r2SCAN predicts that As<sub>2</sub>Ba<sub>2</sub>Mn<sub>2</sub>O (C2/m) has a mean net atomic charge of Ba from Bader analysis of 1.37 e, a mean net atomic charge of Mn from Bader analysis of 0.90 e, a mean net atomic charge of As from Bader analysis of -1.56 e and a mean net atomic charge of O from Bader analysis of -1.42 e.
r2SCAN gives Ag<sub>7</sub>NbS<sub>6</sub> (P1) an energy above the ground-state hull of 33 meV/atom, a cohesive energy of the solid of 3.50 eV/atom and a D<sub>calc</sub> of 5.78 g cm⁻³.
r2SCAN+rVV10 predicts that C<sub>30</sub>H<sub>22</sub>F<sub>10</sub>N<sub>2</sub>O<sub>4</sub> (P-1) has an energy above the ground-state hull of 320 meV/atom, a cohesive energy of the solid of 5.04 eV/atom and a D<sub>calc</sub> of 1.67 g cm⁻³.
r2SCAN+U gives FeLi<sub>2</sub>O<sub>7</sub>P<sub>2</sub> (C2/c) a magnetization M of 0.00 μB per atom.
r2SCAN predicts that AgAlTe<sub>4</sub>Zn<sub>2</sub> (I-42m) has a non-SOC r2SCAN band gap of 1.64 eV.
r2SCAN gives Ge<sub>3</sub>RhY<sub>2</sub> (Pmm2) a ρλ product along the least favorable axis of 30.8 ×10⁻¹⁶ Ω m².
r2SCAN+U gives Br<sub>6</sub>GaLiU (P-31c) a nearest-neighbour bond length d(Li–Br) of 2.77 Å, a nearest-neighbour bond length d(U–Br) of 2.80 Å and a nearest-neighbour bond length d(Ga–Br) of 3.11 Å.
r2SCAN predicts that AsHSrZn (P4/nmm) has a calculated direct band gap of 0.97 eV.
r2SCAN predicts that Al<sub>2</sub>CrNiRh<sub>2</sub>Ti<sub>2</sub> (P-4m2) has a compression modulus of 173 GPa.
r2SCAN gives Zr5Cr (C2/m) a formation energy of 0.12 eV/atom.
r2SCAN gives Mo<sub>4</sub>TaW<sub>3</sub> (Pmmm) an Im ε<sub>inter</sub> at ħω = 0.5 eV of 28, an Im ε<sub>inter</sub> at ħω = 0.75 eV of 22, an Im ε<sub>inter</sub> at ħω = 1 eV of 28, an Im ε<sub>inter</sub> at ħω = 1.25 eV of 34, an Im ε<sub>inter</sub> at ħω = 1.5 eV of 34 and an Im ε<sub>inter</sub> at ħω = 2 eV of 23.
r2SCAN+U gives thallium nickelate (Pnma) a λ<sub>dip</sub> (reflectance) of 520 nm and a reflectance at the dip minimum of 22 %.
r2SCAN predicts that AsPRh (P2<sub>1</sub>/c) has a compression modulus of 163 GPa.
r2SCAN+U gives EuCu3Mn4O12 (Im-3) a saturation magnetisation μ_0M_s of 0.22 T and a Fermi-level spin polarization of -22 %.
r2SCAN predicts that YbFe4Al8 (I4/mmm) has a reflectance at 450 nm of 47 %, a reflectance at 550 nm of 47 %, a reflectance at 633 nm of 49 % and a reflectance at 650 nm of 49 %.
r2SCAN gives PdRh<sub>3</sub>Sb<sub>2</sub> (Pmc2<sub>1</sub>) a principal EFG component V<sub>zz</sub> at the Pd site of -2.38 ×10²¹ V/m², an electric field gradient asymmetry η at the palladium nucleus of 0.58, an unsigned quadrupole coupling constant (QCC) of Pd of 38.0 MHz and a highest Pd NQR frequency of 10.8 MHz.
r2SCAN predicts that Ni<sub>3</sub>Pd<sub>2</sub>Ti<sub>4</sub> (C2/m) has an elastic stiffness constant C<sub>44</sub> of 83.8 GPa, an elastic stiffness constant C<sub>55</sub> of 58.1 GPa, an elastic stiffness constant C<sub>66</sub> of 70.2 GPa, an elastic stiffness constant C<sub>15</sub> of 13.7 GPa, an elastic stiffness constant C<sub>25</sub> of -6.1 GPa and an elastic stiffness constant C<sub>35</sub> of -21.8 GPa.
r2SCAN shifted to the HSE06 gap gives Ag<sub>2</sub>CaO<sub>4</sub> (I4<sub>1</sub>/a) an ordinary index n<sub>o</sub> at 589 nm (E ⊥ c) of 2.69 and a n<sub>c</sub>(589 nm) of 3.10.
r2SCAN predicts that P<sub>2</sub>ScTi (R-3m) has an unscreened Drude plasma energy of 4.45 eV, a lowest bare plasma energy over all polarisations of 4.34 eV, a position of the lowest plasmon resonance of 18.71 eV, an absorptance averaged over the solar spectrum in the opaque limit of 52 %, a fraction of daylight transmitted by a 10-nm-thick film of 33 % and a hyperbolic bandwidth of 0.00 eV.
r2SCAN predicts that Co4Pd3 (I4/mmm) has a formation energy of 0.03 eV/atom.
r2SCAN+rVV10 shifted to the HSE06 gap gives Ba<sub>2</sub>P<sub>3</sub>Zn<sub>2</sub> (C2/m) an index of refraction for b-polarized light (589 nm) of 3.58, a RI at 589 nm (almost normal to the bc plane) of 3.84 and a n(589 nm) at 6° from c of 3.98.
r2SCAN+U shifted to the HSE06 gap predicts that Sr5Ca3Mn3Ti5O24 (P1) has a RI at 589 nm (almost normal to the bc plane) of 2.45, a n<sub>c</sub>(589 nm) of 2.50 and a refractive index for 589 nm light polarised at an angle of 5° to the b-axis of 2.51.
r2SCAN predicts that Ga<sub>2</sub>IrNi<sub>9</sub> (P4/mmm) has an Im ε<sub>inter</sub> at ħω = 3 eV of 11 and an Im ε<sub>inter</sub> at ħω = 5 eV of 6.0.
r2SCAN+rVV10 gives Rb2CuFeSe4 (Fddd) a mean atomic volume of 27.4 Å³/atom.
r2SCAN gives Ga<sub>2</sub>Ir<sub>2</sub>Mg (P4/mbm) an elastic stiffness constant C<sub>11</sub> of 252 GPa, an elastic stiffness constant C<sub>12</sub> of 172 GPa, an elastic stiffness constant C<sub>13</sub> of 112 GPa, an elastic stiffness constant C<sub>33</sub> of 324 GPa, an elastic stiffness constant C<sub>44</sub> of 68.3 GPa and an elastic stiffness constant C<sub>66</sub> of 47.3 GPa.
r2SCAN predicts that CaLaNS (R3m) has a mean net atomic charge of Ca from Bader analysis of 1.49 e, a mean net atomic charge of La from Bader analysis of 1.82 e, a mean net atomic charge of N from Bader analysis of -1.87 e and a mean net atomic charge of S from Bader analysis of -1.44 e.
r2SCAN gives trizinc tellurate (C2/c) a calculated bandgap energy of 1.96 eV.
r2SCAN predicts that Ca<sub>3</sub>F<sub>2</sub>Pb (Cmcm) has an electron effective mass along c of 0.22 m_e, an effective electron mass in the a direction of 0.70 m_e and an electron effective mass m<sub>e</sub>* along the b direction of 2.4 m_e.
r2SCAN gives caesium cadmium nitrite (R3) a K/μ of 2.43, a v<sub>l</sub> of 3.71 km s⁻¹, a transverse elastic wave velocity v<sub>t</sub> of 1.91 km s⁻¹, an average sound velocity of 2.14 km s⁻¹, a T<sub>D</sub> of 260 K and a minimal lattice thermal conductivity (k<sub>min</sub>) of 0.70 W/m·K.
r2SCAN predicts that MoNiTi<sub>2</sub> (Fm-3m) has a nearest-neighbour bond length d(Ti–Mo) of 2.65 Å and a nearest-neighbour bond length d(Ti–Ni) of 2.65 Å.
r2SCAN gives GaIrSc<sub>2</sub> (P4/mmm) a Sc 3d PDOS per atom integrated over occupied states of 1.9, a centre of gravity of the occupied Sc 3d states with respect to the Fermi energy of -2.41 eV, an Ir 5d PDOS per atom integrated over occupied states of 8.0, a centre of gravity of the occupied Ir 5d states with respect to the Fermi energy of -2.91 eV, a Ga 4s PDOS per atom integrated over occupied states of 1.2 and a centre of gravity of the occupied Ga 4s states with respect to the Fermi energy of -6.90 eV.
r2SCAN+rVV10 gives Ba<sub>3</sub>CeMnS<sub>6</sub> (R-3c) a nearest-neighbour bond length d(Mn–S) of 2.58 Å, a nearest-neighbour bond length d(Ce–S) of 2.75 Å and a nearest-neighbour bond length d(Ba–S) of 3.15 Å.